| Formula | Space group | System | Theory | Calculated band gap [eV] |
|---|---|---|---|---|
| rhombohedral CaGeTe2O8 | R-3m | - | r2SCAN meta-GGA | 0.00 |
| Zr6AlGaP | P-6 | - | HSEsol | 0.00 |
| hexagonal Pt2Ge | P63/mmc | on the lattice of Ni2Ge | DFT (PBEsol) | 0.00 |
| CoNiCl6 | P-31m | - | rev-vdW-DF2 | 0.00 |